Cs2CoI4 [Pnma] by r²SCAN+U+rVV10 → Pugh's ratio B/G 2.45, speed of sound (longitudinal) 2.05 km/s, transverse speed of sound 1.06 km/s, average sound velocity 1.18 km/s, Debye temperature 99 K, amorphous limit of the lattice thermal conductivity 0.18 W/m-K
monoclinic YMg$_{11}$Pd [C2/m, monoclinic] by r2SCAN meta-GGA (remark: metallic, and in good metals electrons carry most of the heat) → Pugh's ratio B/G 1.65, speed of sound (longitudinal) 5.65 km/s, transverse speed of sound 3.27 km/s, average sound velocity 3.63 km/s, Debye temperature 385 K, amorphous limit of the lattice thermal conductivity 0.86 W/m-K
ErFe6Ga6 [Immm] by r2SCAN meta-GGA (remark: metallic, and in good metals electrons carry most of the heat) → Pugh's ratio B/G 1.78, speed of sound (longitudinal) 5.21 km/s, transverse speed of sound 2.95 km/s, average sound velocity 3.28 km/s, Debye temperature 404 K, amorphous limit of the lattice thermal conductivity 1.1 W/m-K
orthorhombic Sr$_2$La$_2$Cu$_3$FeO$_{10}$ [Pbam, orthorhombic] by r²SCAN+U (remark: metallic, and in good metals electrons carry most of the heat) → Pugh's ratio B/G 2.12, speed of sound (longitudinal) 6.12 km/s, transverse speed of sound 3.29 km/s, average sound velocity 3.68 km/s, Debye temperature 472 K, amorphous limit of the lattice thermal conductivity 1.3 W/m-K
orthorhombic Mg$_2$Ir$_2$Si [Immm, orthorhombic] by r2SCAN meta-GGA (remark: metallic, and in good metals electrons carry most of the heat) → Pugh's ratio B/G 2.34, speed of sound (longitudinal) 4.84 km/s, transverse speed of sound 2.52 km/s, average sound velocity 2.82 km/s, Debye temperature 330 K, amorphous limit of the lattice thermal conductivity 0.85 W/m-K
hexagonal DyMgAg [P-62m, hexagonal] by r2SCAN meta-GGA (remark: metallic, and in good metals electrons carry most of the heat) → Pugh's ratio B/G 3.32, speed of sound (longitudinal) 3.55 km/s, transverse speed of sound 1.64 km/s, average sound velocity 1.85 km/s, Debye temperature 193 K, amorphous limit of the lattice thermal conductivity 0.47 W/m-K
tetragonal AgIn$_2$PSe$_2$ [I-4m2, tetragonal] by r²SCAN+rVV10 → Pugh's ratio B/G 3.46, speed of sound (longitudinal) 3.88 km/s, transverse speed of sound 1.77 km/s, average sound velocity 2.00 km/s, Debye temperature 198 K, amorphous limit of the lattice thermal conductivity 0.46 W/m-K
hexagonal Sc$_2$CrAl$_3$ [P6$_3$/mmc, hexagonal] by r2SCAN meta-GGA (remark: metallic, and in good metals electrons carry most of the heat) → Pugh's ratio B/G 1.18, speed of sound (longitudinal) 7.63 km/s, transverse speed of sound 4.82 km/s, average sound velocity 5.30 km/s, Debye temperature 603 K, amorphous limit of the lattice thermal conductivity 1.4 W/m-K